DFT results

According to r2SCAN meta-GGA, CeMo6S8 (R-3) has a magnetic moment of 0.00 μ_B/atom.
According to r2SCAN+rVV10, rhombohedral LaAg₃Se₃ (R3̄) has a vibrational Helmholtz free energy at 50 K of 18 meV/atom, a vibrational Helmholtz free energy at 100 K of 10 meV/atom, a vibrational Helmholtz free energy at 200 K of -20 meV/atom, a vibrational Helmholtz free energy at 298 K of -62 meV/atom, a vibrational Helmholtz free energy at 600 K of -235 meV/atom and a vibrational Helmholtz free energy at 1000 K of -524 meV/atom.
According to r2SCAN+rVV10, tetragonal Al₂SnTe (I4̄2d) (at 600 K) has a median free path ℓ of the phonons that carry heat of 110 nm, a median heat-carrier speed of 2.3 km/s and a median relaxation time of heat-carrying phonons of 47 ps.
At the r2SCAN+rVV10 level, triclinic NaClO₂·3H₂O (P1̄) shows an average self-force constant of Na of 65 N/m, an average self-force constant of H of 264 N/m, an average self-force constant of Cl of 352 N/m and an average self-force constant of O of 408 N/m.
According to r2SCAN and HSE06, orthorhombic Cu₂FeSiS₄ (Pmn2₁) has a maximum thickness-shear electromechanical coupling coefficient k² of 0.6 %, a largest effective e31 of a substrate-clamped film of 0.23 C/m² and an energy harvesting figure of merit in the optimum orientation of 0.7 GPa.
At the r2SCAN meta-GGA level, Al3CrS6 (R3) shows an E_f of -1.17 eV/atom.
According to r2SCAN meta-GGA, M'-ytterbium tantalate (at 600 K) has a lattice contribution to the thermal conductivity along a within one grain of size 100 nm of 3.0 W/m-K, a phonon thermal conductivity in the b direction inside one 100 nm grain of 2.1 W/m-K and a κL ∥ c (within one 100 nm grain) of 3.1 W/m-K.
According to r2SCAN meta-GGA, orthorhombic GaO (gallium monoxide) (Immm) has a high-frequency relative permittivity of 4.47, a phonon contribution to the static permittivity of 10.7, an optical refractive index of 2.12, an optical anisotropy Δn of 0.154, a reflectance in the transparent region below the gap of 0.128 and an αel of 3.43 Å³ per formula unit.